{"compound": "oxygen vacancy defect in an amorphous HfO2 capacitor with top and bottom TaN(001) electrodes and 4.8 more oxygen atoms per nm²", "system": "interface 2, a-HfO2 side, 9.6 Å from the electrode's surface plane, site bonded to 4 Hf, 8.0×10¹³ /cm²", "method": "DFT (r2SCAN)", "remark": "one site in one model; not checked against measurements", "E_form (E_F = electrode Fermi level, μ referenced to molecular O2) [eV]": 6.06, "scavenging energy for moving this site's O into an existing N vacancy in the electrode (negative = favourable) [eV]": 4.15, "ΔE for O transfer from this site to the nearest interface (negative = exothermic) [eV]": 3.20}
{"compound": "BF3 on wurtzite-type ZnO(10-10) bearing 3.0 singly coordinated OH, 3.0 bridging OH and 3.0 molecular H2O per nm²", "system": "0.75 intact molecules per nm²", "method": "r2SCAN+rVV10", "shortest interfacial B-O bond, adsorbate B to substrate O [Å]": 1.48, "shortest donor-H-to-acceptor distance in O-H···F hydrogen bonds from the surface [Å]": 1.68, "largest change in B–F bond distance upon adsorption [Å]": 0.123}